Calculated properties

* rupture of the Si–N linkage upon NH₂O⁻ attack on SiF₃–NHSiH₃ (a molecular model of silicon nitride) in aqueous media, associative pathway, 3 additional explicit waters, etchant concentration 1 mol/L: r²SCAN-D4/SMD//B3LYP-D4 (remark: this method missed its lab check) Gibbs energy at 25 °C of the second transition state, where the silicon–oxygen bond forms, referenced to infinitely separated reactants -16.2 kJ mol⁻¹
* Rh substituting for one Ir atom 0.7 Å beneath the stepped Ir(211) surface: rev-vdW-DF2 (remark: this method missed its lab check on pure metals) ΔE_sub (Rh from Rh(s), Ir to Ir(s)) -0.10 eV, segregation energy ΔE_seg referenced to a like site 4.6 Å beneath the surface (negative values favour this site) -0.03 eV
* Ta(CO)2 adsorbed on N-terminated ε-TaN(10-11): r²SCAN+rVV10//rev-vdW-DF2 (remark: the same calculation in rev-vdW-DF2 missed its lab check) formation energy referenced to solid Ta and gas-phase CH₄, H₂O and H₂ 1.48 eV
* amorphous gallium zinc oxide with an atomic Ga:Zn ratio of 1:1, O atom (neighbours Ga at 1.81 Å (which has 4 O), Ga at 1.81 Å (4 O), Zn at 2.07 Å (4 O); 3.29 Å from the defect) at an O vacancy (charge +2; the missing O was bonded to 2 Ga and 1 Zn; nearest metals Ga at 1.6 Å, Ga at 2.0 Å, Zn at 2.0 Å, Zn at 3.0 Å and Zn at 3.4 Å), spectral broadening 1 eV, measured ZnO peak used as the energy calibration standard: r²SCAN with a full core hole (remark: such values missed their lab check; a learned potential made the glass; includes a lasting rearrangement of the glass) onset energy of the oxygen K-edge NEXAFS spectrum at the 0.25 Mb level 532.62 eV, centroid energy of the O K-edge absorption spectrum between 528 and 548 eV 539.01 eV, photon energy of the 1st of 2 absorption maxima at the oxygen K edge 536.7 eV, O K-edge NEXAFS peak energy (2nd peak out of 2) 546.4 eV
* nickel disilicide (NiSi₂) (Fm3̄m, no. 225), mode I cleavage on (100), CaF2-type, cut across a 1.35 Å interplanar gap to give one Si- and one Ni-terminated surface: r2SCAN energy per unit area to pull the two half-crystals rigidly apart by 0.15 Å 0.114 J m⁻², energy per unit area to pull the two half-crystals rigidly apart by 0.3 Å 0.392 J m⁻², energy per unit area to pull the two half-crystals rigidly apart by 0.45 Å 0.757 J m⁻², energy per unit area to pull the two half-crystals rigidly apart by 0.53 Å 0.969 J m⁻², energy per unit area to pull the two half-crystals rigidly apart by 0.6 Å 1.155 J m⁻², energy per unit area to pull the two half-crystals rigidly apart by 0.8 Å 1.644 J m⁻²
* wurtzite-structure ZnO with 8.33% of its cation sites occupied by Ca, (0001) film, +3% biaxial strain, one Zn₄₄Ca₄O₄₈ SQS, lowest-barrier unconstrained switching path found, 48 f.u.: PBEsol (remark: not checked against measurements) switching barrier Eb 38.0 meV per formula unit
* wurtzite GaN (P63mc), P on N's site next to a vacancy of N, net spin 1 μB at charge 0 and 0 μB at charge -1: HSE06 + one-dimensional multiphonon theory (remark: depends on where the coupling is taken; such values missed their lab check badly, and real capture can be far faster) σn (direct multiphonon, 300 K, q = 0) 2.1e-16 cm², σn (direct multiphonon, 150 K, q = 0) 2.2e-16 cm², σn (direct multiphonon, 450 K, q = 0) 2e-16 cm², nonradiative electron capture coefficient at 300 K, direct multiphonon emission, for a center initially in charge state 0 5.6e-09 cm³/s, activation energy of the electron capture cross-section near 300 K, charge state 0 0.00 eV
* MgO(100) surface without adsorbates, one impact of a neutral 15 eV Ar atom, incident along the normal, on a line that passes 1.09 Å from O at the top and 1.11 Å from Mg at the top, slab at 0 K: r²SCAN molecular dynamics (remark: not checked against measurements; the total energy wasn't well conserved; one trajectory, not a mean) kinetic energy of the scattered Ar 4.01 eV, fraction of incident energy retained by the reflected Ar 26.7 %